First-principles data

Within harmonic transition-state theory on optB88-vdW//rev-vdW-DF2, Ru(acac)3 + O → Ru(CH3C(O)CHC(CH2)O)(acac)2 + OH (reactants and products adsorbed on Ru(10-11)) (acac: acetylacetonate) (remark: the same calculation in rev-vdW-DF2 missed its lab check on barriers; close to its periodic image, so may depend on the cell's size; the barrier may be too low, as DFT didn't follow the whole path) is found to have a 200 °C forward rate constant per site at unit coverages, log10(k/s⁻¹) of 3.9, a 300 °C forward rate constant per site at unit coverages, log10(k/s⁻¹) of 5.4, a 400 °C forward rate constant per site at unit coverages, log10(k/s⁻¹) of 6.6 and a log10 of the site-normalized backward rate constant in s⁻¹ at unit coverages, 300 °C of 4.7.